First-principles data

Crystal; Case; Method; Remark; Share of the assigned vibration in the band [%]
otherwise bare Si(001)-2×1; "band of the bend of SiH bonded to Ge and two Si (mixed with the motion of the slab's own bonds; the lower in wavenumber of 2 such; one mode per cell) at the reacting site after the step SiH2* → SiH* + H* (bridging neighbouring atoms of two dimers in one row (Si and Ge)), in-plane cell area of 2.4 nm²"; r²SCAN+rVV10; the product may have lower forms; 54
hydroxyl-terminated α-Al2O3(0001) (15.3 μ-OH/nm²); "band of the twist of SiH2 bonded to Cl and O (mixed with the bend of OH bonded to two Al; one mode per cell) at the reacting site after the step O-H* + SiH2Cl2 → O-SiH2Cl* + HCl, in-plane cell area of 1.4 nm²"; r²SCAN+rVV10; the product may have lower forms; 53
amorphous HfO2 with 6.7 OH per nm²; band of the antisymmetric Hf-O stretch of OH bonded to two Hf (one mode per cell), 1.2 nm² cell; r²SCAN+rVV10; "one small patch, and a learned potential made the glass; less sure, as it couples to atoms that were held"; 71
Q³ α-cristobalite SiO2(101) surface (4.9 SiOH nm⁻²); "band of the Si-I stretch of I bonded to Si (mixed with the skeletal bend at SiH2 bonded to I and O; one mode per cell) at the reacting site before the step O-SiH2I* + H2O → O-SiH2(OH)* + HI (earlier: SiH2I2 binds at O-H and loses I as HI), in-plane cell area of 1.6 nm²"; r²SCAN+rVV10; less sure, as it couples to atoms that were held; 58
uncovered (0001) face of ruthenium; "band of the skeletal bend at N bonded to two C and two Ru (mixed with the skeletal bend at Ru bonded to N and 9 Ru; the 3rd highest in wavenumber of 3 such; one mode per cell) at the reacting site before the step NMe2* + H* → HNMe2 (earlier: HNMe2 dissociates at a bond to H), in-plane cell area of 1.0 nm²"; r²SCAN+rVV10; -; 48
AlN(10-10), with one NH2 on each top Al and one H on each top N; band of the twist of CH2 bonded to C and N (3 modes per cell) at the reacting site after the step N-H* + Hf(NEtMe)4 → N-Hf(NEtMe)3* + HNEtMe, 0.9 nm² cell; r²SCAN+rVV10; "noisy force constants; the product may have lower forms"; 66
β-Si3N4(0001) with 6.0 Cl and 6.0 NH per nm²; "band of the bend of NH bonded to two Si (mixed with the antisymmetric Si-N stretch of NH bonded to two Si; 9 modes per cell), in-plane cell area of 1.5 nm²"; r²SCAN+rVV10; -; 80